Computed values

Ti substitution for Si at the Σ11 (113)[11̄0] symmetric tilt GB in fluorite NiSi₂, lowest-energy site, one solute atom per 0.72 nm²
functional: DFT (r2SCAN)
shortest Ti-Si distance from the solute: 2.44 Å
shortest Ti-Ni distance from the solute: 2.49 Å
q_Bader of the Ti solute: 1.43 e
Voronoi cell volume of the Ti solute: 15.2 Å^3